DFT results

Within HSE06 hybrid DFT, Mo₃Se₄ (R3̄) is found to have a calculated largest spacing between adjacent energy levels near the Fermi level of 1.457 eV and a calculated electronic gap between occupied and empty levels of 0.123 eV. As measured, it has a band gap of 0 eV (Chevrel phase, a metal, no gap).
Within HSE06 hybrid DFT, Zr4VCN4 (I4mm) (remark: doubtful: it includes the strain energy of another functional's geometry) is found to have a formation enthalpy of -1.57 eV/atom.
A neutral platinum vacancy (V_Pt) (next to 3 Ni and 9 Pt) in Ni₂Pt₂Co (R3m) (35-site supercell) was studied in r2SCAN meta-GGA, where its mean outward displacement of first-shell atoms from the defect site equals -0.054 angstrom and its maximum host-atom displacement equals 0.076 angstrom.
Within DFT (PBEsol), the (110) surface of Sc3ZrPd2 (P4/mmm) (9.3 Å film) (remark: doubtful) is found to have a N(E) within ~0.2 eV of EF of 0.795 states/eV per atom.
Within HSE06 hybrid DFT, Se substituting for Ge (site 1 of 2) in GeS2 (Fdd2) (1 in 12) is found to have a substitution energy of 3.10 eV.
ThOI₂ (R3m) was studied in rVV10, where its CBM effective mass equals 0.70 m₀.
The (101) facet of alpha″-Fe₈N (16.5-Å-thick slab) was studied in HISS, where its calculated E_gap equals 0.00 eV.
Germanium on the indium site (Ge_In) (14-fold site) in In₃Y₂La (P4/mmm) (1-in-12 replacement) was studied in vdW-DF-C09, where its N(E) within ~0.4 eV of EF equals 0.711 states/eV per atom.
The (010) facet of Sr₂ZnNBi (P2₁/m) (8.4-Å-thick slab) was studied in HISS, where its calculated minimum direct band gap equals 1.348 eV.
Within rev-vdW-DF2+U, the (110) facet of TmMg (Pm3̄m) (5.4-Å-thick slab) is found to have a N(E) within ~0.2 eV of EF of 0.782 states/eV per atom, a spin polarization near the Fermi level of -8.73 % and a largest on-site spin moment of 1.024 μB.
Within BEEF-vdW, Pt₆Sr₂BSb (R3̄m) is found to have a N(E) within ~0.4 eV of EF of 0.337 states/eV per atom.
La2ScTiO6 (P21/c) was studied in HSEsol, where its magnetic moment per atom equals 0.10 μB per atom.
Ti₂HfCo₆Si₆ (Fmmm) was studied in DFT-LDA (remark: doubtful: it includes the strain energy of another functional's geometry), where its formation enthalpy equals -0.77 eV/atom.
Within r2SCAN+D3(BJ), NbWSnS6 (Cm) is found to have a cell volume per atom of 20.1 Å3/atom.
Within rev-vdW-DF2, SbS (Cm) is found to have a lattice constant a of 5.516 angstrom, a b-axis length of 13.73 angstrom, a c-axis length of 3.820 angstrom, a ρ_calc of 4.882 g cm⁻³, a nearest-neighbor distance averaged over all atoms of 2.578 angstrom and an average bond length from S to its 2 closest atoms of 2.580 angstrom.
A neutral oxygen vacancy (V_O) in CaC₄O₄ (calcium squarate) (I4₁/amd) (pure-element reservoirs, 36-atom supercell) was studied in r2SCAN meta-GGA, where its energy of formation equals 4.50 eV.